First-principles data

We ran HSE06 hybrid DFT on the (100) surface of lanthanum platinum aluminum silicide LaPtAlSi₂ (space group I4mm, #107) (13.0 Å film) and found that its calculated band gap is 0.0 eV. We ran DFT-LDA on a neutral zirconium-on-titanium antisite in a sheet of zirconium titanium selenide ZrTi₃Se₈ (36-atom cell, from the pure elements) (remark: doubtful: it includes the strain energy of another functional's geometry) and found that its formation energy is -0.8 eV. We ran r²SCAN+SOC on Cs2CaZn2Se2S2 (space group C2/m) and found that its enthalpy of formation is -1.4 eV/atom. When phosphorus at the selenium position (next to 2 Hf and 1 Ti) in Hf₃TiS₅Se₃ (space group Cm, #8) (1 in 9) is calculated with rVV10 (remark: doubtful: it relaxed to a cell whose proportions differ from the given one's by over 8%), the substitution energy is 1.7 eV. We ran GGA-PBEsol on the (110) surface of FeRhCoGa intermetallic (space group F4̄3m, #216) (4.1 Å film) and found that its magnetization M is 1.2 μB per atom. We ran GGA-PBEsol on the (110) surface of MgZrZn₂ intermetallic (space group Fm3̄m, #225) (16.1 Å film) and found that its surface energy per unit area is 1.3 J m⁻². When Nb₆MoCr intermetallic (space group I4/mmm, #139) is calculated with r2SCAN meta-GGA, the lattice parameter a is 4.542 Å and the c is 13.07 Å. When a thin film exposing the (100) face of Co₂Pd₂Ni₅ intermetallic (about 10 Å thick (on the ordered crystal's own axes)) is calculated with BEEF-vdW, the near-Fermi-level density of states (DOS, window half-width ≈ 0.2 eV) is 1.344 states/eV per atom, the spin polarization near the Fermi level is -79.00 % and the largest local magnetic moment (spin contribution) is 2.047 μB. When arsenic at the iron position in tetragonal Fe₂B (space group I4/mcm, #140) (1 in 16) is calculated with GGA-PBEsol, the substitution energy is 1.9 eV. We ran r2SCAN meta-GGA on the (010) surface of CrPtNi₃ intermetallic (space group C2/m, #12) (5.4 Å film) and found that its vacuum work function is 4.9 eV. We ran r2SCAN meta-GGA on Ti substituting for Sc in ScRh3C (space group Pm-3m) (1 in 8) and found that its calculated gap between the highest occupied and lowest unoccupied levels is 0.000 eV. When La2Pd5PtGa (space group Cm) is calculated with GGA-PBEsol, the near-Fermi-level density of states (DOS, window half-width ≈ 0.4 eV) is 0.367 states/eV per atom and the energy of mixing ΔE_mix (reference states: La₂Pt₆Ga and La₂Pd₆Ga, both in space group C2/m) is -7.414 meV/atom. We ran GGA-PBEsol on ZrTi₃Ru₂ intermetallic (space group P4/mmm, #123) and found that its near-Fermi-level density of states (DOS, window half-width ≈ 0.4 eV) is 0.733 states/eV per atom. We ran r2SCAN meta-GGA on the (112̄0) surface of rubidium tin indium chloride RbSnInCl₆ (space group P312, #149) (7.0 Å film) and found that its average nearest-neighbor distance is 2.544 Å, its z_max − z_min of the slab's atomic positions is 5.719 Å and its closest atom–atom distance is 2.363 Å. When the neutral platinum vacancy (next to 4 Hf and 8 Pt) in ScHfPt₆ intermetallic (space group P4/mmm, #123) (32-atom cell) is calculated with r2SCAN meta-GGA (remark: doubtful), the near-Fermi-level density of states (DOS, window half-width ≈ 0.4 eV) is 0.412 states/eV per atom. We ran BEEF-vdW on a neutral native manganese interstitial in FrMnO₆At (space group P312, #149) (27-atom cell) (remark: not the ground state) and found that its calculated gap between the highest occupied and lowest unoccupied levels is 0.000 eV.